Computed values

tetragonal SrTiO3 (I4/mcm), interstitial H, charge +1, C1 but nearly C2v symmetry, atom: the defect's H, with 1 O, 2 Ti and 2 Sr as neighbours | DFT-r2SCAN (remark: the perfect host has unstable modes in r2SCAN) | on-site force constant along the stiffest axis (all other atoms fixed) 45.6 eV/Å² | middle eigenvalue of the on-site force-constant matrix with all other atoms held fixed 3.31 eV/Å² | on-site force constant along the softest direction (all other atoms fixed) 1.77 eV/Å² | harmonic zero-point energy difference (H minus D) 90 meV
diamond-cubic Ge (Fd-3m), complex of a fluorine interstitial and boron at a substitutional site (F_{i}–B_{Ge}), at the measured lattice, charge 0, Cs symmetry, atom: the defect's B, with 1 F and 3 Ge as neighbours | DFT-r2SCAN | on-site force constant along the stiffest axis (all other atoms fixed) 14.7 eV/Å² | middle eigenvalue of the on-site force-constant matrix with all other atoms held fixed 12.6 eV/Å² | on-site force constant along the softest direction (all other atoms fixed) 12.4 eV/Å²
baddeleyite (ZrO2), complex of an oxygen monovacancy and a silicon atom occupying a zirconium lattice site (VO–SiZr), charge +2, at a 4-fold site of O and a 3-fold site of O, C1 symmetry, atom: the defect's Si, with 4 O as neighbours | DFT-r2SCAN | on-site force constant along the stiffest axis (all other atoms fixed) 37.2 eV/Å² | middle eigenvalue of the on-site force-constant matrix with all other atoms held fixed 34.5 eV/Å² | on-site force constant along the softest direction (all other atoms fixed) 30.4 eV/Å²
zinc-blende SiGe, phosphorus atom occupying a germanium lattice site (PGe), an ordered alloy, charge +1, Td symmetry, atom: the defect's P, with 4 Si as neighbours | DFT-r2SCAN | on-site force constant along the stiffest axis (all other atoms fixed) 11.7 eV/Å² | middle eigenvalue of the on-site force-constant matrix with all other atoms held fixed 11.7 eV/Å² | on-site force constant along the softest direction (all other atoms fixed) 11.7 eV/Å²
wurtzite GaN (P63mc), B on Ga's site next to interstitial N, charge +2, Cs symmetry, atom: the defect's B, with 3 N as neighbours | DFT-r2SCAN | on-site force constant along the stiffest axis (all other atoms fixed) 43.1 eV/Å² | middle eigenvalue of the on-site force-constant matrix with all other atoms held fixed 36.3 eV/Å² | on-site force constant along the softest direction (all other atoms fixed) 16.6 eV/Å²
sapphire (Al2O3), complex of the oxygen self-interstitial and a silicon atom occupying an aluminum lattice site (O_{i}–Si_{Al}), charge +1, C1 symmetry, atom: the defect's Si, with 6 O as neighbours | DFT-r2SCAN | on-site force constant along the stiffest axis (all other atoms fixed) 56.8 eV/Å² | middle eigenvalue of the on-site force-constant matrix with all other atoms held fixed 23.8 eV/Å² | on-site force constant along the softest direction (all other atoms fixed) 23.1 eV/Å²
2H-WSe2 (P6_3/mmc), complex of a selenium monovacancy and a chlorine atom occupying a selenium lattice site (VSe–ClSe), 2H polytype, at the measured lattice, charge 0, C1 symmetry, atom: the defect's Cl, with 3 W as neighbours | DFT-r2SCAN | on-site force constant along the stiffest axis (all other atoms fixed) 10.7 eV/Å² | middle eigenvalue of the on-site force-constant matrix with all other atoms held fixed 10.0 eV/Å² | on-site force constant along the softest direction (all other atoms fixed) 9.98 eV/Å²
bromellite (BeO), complex of a boron atom occupying a beryllium lattice site and a boron atom occupying a beryllium lattice site (BBe–BBe), charge 0, C1 symmetry, atom: the defect's B with the longer distance to its nearest O, with 3 O and 1 B as neighbours | DFT-r2SCAN | on-site force constant along the stiffest axis (all other atoms fixed) 35.0 eV/Å² | middle eigenvalue of the on-site force-constant matrix with all other atoms held fixed 24.9 eV/Å² | on-site force constant along the softest direction (all other atoms fixed) 16.0 eV/Å²
wurtzite AlN (P6_3mc), complex of a gallium atom occupying an aluminum lattice site and a carbon atom occupying a nitrogen lattice site (GaAl–CN), charge -1, C3v symmetry, atom: the defect's C, with 3 Al and 1 Ga as neighbours | DFT-r2SCAN | on-site force constant along the stiffest axis (all other atoms fixed) 26.9 eV/Å² | middle eigenvalue of the on-site force-constant matrix with all other atoms held fixed 26.8 eV/Å² | on-site force constant along the softest direction (all other atoms fixed) 23.2 eV/Å²
zinc-blende GaAs (F-43m), S on As's site next to interstitial H, charge 0, C3v symmetry, atom: the defect's S, with 3 Ga as neighbours | DFT-r2SCAN | on-site force constant along the stiffest axis (all other atoms fixed) 8.44 eV/Å² | middle eigenvalue of the on-site force-constant matrix with all other atoms held fixed 8.44 eV/Å² | on-site force constant along the softest direction (all other atoms fixed) 4.55 eV/Å²
3C-SiC (F-43m), complex of a hydrogen interstitial and a carbon-on-silicon antisite defect (H_{i}–C_{Si}), 3C polytype, charge +1, C3v symmetry, atom: the defect's H, with 1 C as neighbours | DFT-r2SCAN | on-site force constant along the stiffest axis (all other atoms fixed) 30.6 eV/Å² | middle eigenvalue of the on-site force-constant matrix with all other atoms held fixed 2.18 eV/Å² | on-site force constant along the softest direction (all other atoms fixed) 2.16 eV/Å² | harmonic zero-point energy difference (H minus D) 78 meV
ZrHfO4 (Pc), complex of a carbon atom occupying an oxygen lattice site and an aluminum atom occupying a hafnium lattice site (CO–AlHf), polar orthorhombic phase, Hf and Zr in alternate (001) planes, charge +3, at a 3-fold site of O, C1 symmetry, atom: the defect's C, with 2 O and 1 Al as neighbours | DFT-r2SCAN | on-site force constant along the stiffest axis (all other atoms fixed) 57.1 eV/Å² | middle eigenvalue of the on-site force-constant matrix with all other atoms held fixed 49.9 eV/Å² | on-site force constant along the softest direction (all other atoms fixed) 11.8 eV/Å²
hexagonal La2O3, complex of the oxygen self-interstitial and a hafnium atom occupying a lanthanum lattice site (O_{i}–Hf_{La}), charge +1, at a 6-fold site of O, C1 symmetry, atom: the defect's O, with 1 O, 1 Hf and 3 La as neighbours | DFT-r2SCAN | on-site force constant along the stiffest axis (all other atoms fixed) 27.8 eV/Å² | middle eigenvalue of the on-site force-constant matrix with all other atoms held fixed 9.38 eV/Å² | on-site force constant along the softest direction (all other atoms fixed) 5.07 eV/Å²
cubic Y2O3 (Ia-3), complex of a silicon atom occupying an yttrium lattice site and a germanium atom occupying an yttrium lattice site (SiY–GeY), charge 0, C1 symmetry, atom: the defect's Si, with 4 O as neighbours | DFT-r2SCAN | on-site force constant along the stiffest axis (all other atoms fixed) 41.7 eV/Å² | middle eigenvalue of the on-site force-constant matrix with all other atoms held fixed 33.4 eV/Å² | on-site force constant along the softest direction (all other atoms fixed) 32.4 eV/Å²
zinc-blende GaP, complex of a silicon atom occupying a gallium lattice site and a silicon atom occupying a gallium lattice site (SiGa–SiGa), charge 0, Cs symmetry, atom: the defect's Si with the shorter distance to its nearest P, with 3 P and 1 Si as neighbours | DFT-r2SCAN (remark: the structure may be metastable in r2SCAN) | on-site force constant along the stiffest axis (all other atoms fixed) 16.7 eV/Å² | middle eigenvalue of the on-site force-constant matrix with all other atoms held fixed 15.5 eV/Å² | on-site force constant along the softest direction (all other atoms fixed) 4.11 eV/Å²
HfSiO4 (I41/amd), P on Si's site next to Ti on Hf's site, charge -1, Cs symmetry, atom: the defect's P, with 4 O as neighbours | DFT-r2SCAN | on-site force constant along the stiffest axis (all other atoms fixed) 70.9 eV/Å² | middle eigenvalue of the on-site force-constant matrix with all other atoms held fixed 67.6 eV/Å² | on-site force constant along the softest direction (all other atoms fixed) 50.4 eV/Å²